NbMo3 (P4/mmm) / DFT (LDA) / DOS near EF (about ±0.2 eV) 0.515 states/eV per atom / mean Fermi speed 7.289 10⁵ m/s
L12 Ir3V / DFT-PBEsol / DOS near EF (about ±0.2 eV) 0.553 states/eV per atom / mean Fermi speed 4.764 10⁵ m/s / VRH shear modulus G 239.8 GPa / Hill Young's modulus EH 587.0 GPa / C11 597.0 GPa / C12 233.6 GPa